DFT results

| Formula | Symmetry | System | Method | Calculated E_gap [eV] |
|---|---|---|---|---|
| Au-Ag-Sn compound Au₆Ag₅Sn | C2/m | (010)-oriented surface, film thickness 13.1 Å | HSE06 | 0.00 |
| Pd-Au compound Pd₃Au | I4/mmm | (100)-oriented surface, film thickness 3.9 Å | v2-sregTM | 0.00 |